Calculations on the reaction Mo((CH3)3CN)2Cl2* + H* → Mo((CH3)3CN)2Cl* + HCl* on Mo(110) with rev-vdW-DF2 (remark: this method missed its lab check; probably too high; only an estimate, as no saddle converged; the top lies below the separated reactants or products) yield an activation barrier from the separately adsorbed reactants of 2.31 eV.